compound	system	functional	remark	vertical distance between the topmost and bottommost atoms [angstrom]	height of the middle anion above the metals' mean [Å]	OOP 2D polarization (positive when pointing up) [pC/m]	electrostatic potential jump across the slab, top minus bottom vacuum [V]
Ga2Se3 analogue of monolayer α-In2Se3	relaxed from a polar start, fourfold metal below and sixfold above	r2SCAN+rVV10	not checked against measurements	6.29	0.361	-11.38	-1.285